crystal; symmetry; case; functional; remark; result; measured
anatase titanium dioxide; -; magnesium-on-titanium substitution; HSE06; -; "transition level above valence band (0/-2) 1.11 eV; transition level below conduction band (0/-2) 2.54 eV"; -
KLi4NbO5; P-1; Nb on Li's site, site 2i at 0.39 0.66 0.11; HSE06; -; "transition level above valence band (+4/+3) 2.94 eV; transition level below conduction band (+4/+3) 2.66 eV; transition level above valence band (+3/+2) 3.40 eV; transition level below conduction band (+3/+2) 2.19 eV; transition level above valence band (+2/+1) 3.46 eV; transition level below conduction band (+2/+1) 2.14 eV"; -
chalcopyrite cadmium silicon arsenide; -; cobalt-on-cadmium substitution; r2SCAN with HSE06 band edges; -; "transition level above valence band (0/-1) 0.97 eV; transition level below conduction band (0/-1) 0.45 eV"; -
ordered ZnTe0.5Se0.5; #156; nitrogen-on-tellurium substitution; HSE06; -; "transition level above valence band (0/-1) 0.08 eV; transition level below conduction band (0/-1) 1.42 eV"; -
Hf2ON2; I4/mmm; interstitial O; r2SCAN with HSE06 band edges; further charges may be stable; "transition level above valence band (0/-2) 1.68 eV; transition level below conduction band (0/-2) 1.34 eV"; -
BiSb3Se6; #11; tin-on-antimony substitution, site 2e at 0.94 0.25 0.17; HSE06; -; "transition level above valence band (0/-1) 0.00 eV; transition level below conduction band (0/-1) 0.83 eV"; -
cubic yttrium oxide; -; complex of a germanium-on-yttrium substitution and a fluorine-on-oxygen substitution; PBE0; -; "transition level above valence band (+2/0) 3.67 eV; transition level above valence band (0/-1) 5.10 eV; transition level above valence band (-1/-2) 5.40 eV"; -
CaTe2O5; P21/c; N on O's site, site 4e at 0.2 0.52 0.85; r2SCAN with HSE06 band edges; -; "transition level above valence band (0/-1) 1.53 eV; transition level below conduction band (0/-1) 3.19 eV"; -
inverse spinel zinc orthostannate; #74; vacancy on the tin sublattice; r2SCAN with HSE06 band edges; further charges may be stable; "transition level above valence band (-3/-4) 2.66 eV; transition level below conduction band (-3/-4) 0.16 eV"; -
4H-aluminum nitride; #186; magnesium-on-aluminum substitution, site 2a at 0 0 0; HSE06; further charges may be stable; "transition level above valence band (0/-1) 0.74 eV; transition level below conduction band (0/-1) 4.57 eV"; "AlN (phase not stated): defect level above the valence band 0.5 eV (for Mg, 10 K, acceptor, approximate, photoluminescence); AlN (wurtzite, P63mc): defect level above the valence band 0.51 eV (for Mg, acceptor)"
Cd3ZnTe4; I-42m; F on Te's site; HSE06; -; "transition level above valence band (+1/-1) 1.28 eV; transition level below conduction band (+1/-1) 0.43 eV"; -
HgZnS2; P-4m2; Al on Zn's site; HSE06; -; "transition level above valence band (+1/0) 1.54 eV; transition level below conduction band (+1/0) 0.00 eV"; -